Simulation summary

According to GGA-PBEsol, CuSnSb2 (I-42d) (remark: without LO-TO splitting) has a maximum zone-center phonon frequency (no LO-TO splitting) of 215 cm^-1.
According to GGA-PBEsol, a N_C center (site 1 of 3) in Zr6C5 (C2/m) (1 in 15) has an electronic DOS in a window of about ±0.4 eV centered on the Fermi energy of 0.291 states/eV per atom.
According to vdW-DF2, Ti3Ru2Au(1 0 1) surface (P4/mmm) (11.6 Å film) (remark: doubtful: it includes the strain energy of another functional's geometry) has a surface energy of 1.72 J/m2.
At the LDA level, a 2D sheet of Nb2MoSe6 (C2/m) (2 layers) shows a work function Φ of 5.48 eV.
At the HSE06+D3(BJ) level, a 2D sheet of ZrBrCl (R3m) (4 layers) (remark: doubtful) shows an E_vac − E_CBM of 4.00 eV.
According to GGA-PBEsol, an As_Ni^{0} center (site 1 of 2) in Zr2TiPd2Ni2As4 (P1) (33-atom cell, from the pure elements) has a defect formation enthalpy ΔHf of 2.91 eV.
At the HSE level, Y2Co2Ga (P4/mbm) shows an electronic DOS in a window of about ±0.4 eV centered on the Fermi energy of 0.492 states/eV per atom, an electron spin polarization in an energy window around EF of -17.34 % and a maximum local spin moment of 1.628 μB.
At the r²SCAN level, NaFeO6I(11-20) surface (P312) (7.5 Å film) shows a surface energy of 0.96 J/m2.